Computed values

LAK run on Rb3Na2SiP3 (Cmce) finished: volumetric mass density = 2.87 g/cc, E_hull (compound itself excluded from the hull) = -4 meV per atom
r²SCAN+rVV10 run on NaIrSi (P4/nmm) finished: volumetric mass density = 7.19 g/cc, E_hull (compound itself excluded from the hull) = 12 meV per atom, cohesion energy = 5.03 eV atom⁻¹, DOS at the Fermi level = 0.18 per eV per atom